We ran r2SCAN+rVV10 on Rb$_{3}$NaCe$_{2}$S$_{6}$ [C2/m] and found that its occupied S 3p band center relative to the valence band maximum is -0.90 eV.

When BaCeAuTeSe$_{2}$ [Cmcm] is calculated with r2SCAN+rVV10, the occupied Au 5d band center relative to the valence band maximum is -4.48 eV, the Te 5s orbital occupancy per atom is 1.7, the occupied Te 5s band center relative to the valence band maximum is -11.49 eV, the Te 5p orbital occupancy per atom is 4.7, the occupied Te 5p band center relative to the valence band maximum is -2.96 eV and the Se 4p orbital occupancy per atom is 4.9.

When KLi2LaCl6 [R3] is calculated with r2SCAN+rVV10, the occupied Cl 3p band center relative to the valence band maximum is -1.09 eV.

When alpha-Li₂ZnGeS₄ is calculated with r²SCAN, the occupied S 3p band center relative to the valence band maximum is -1.81 eV.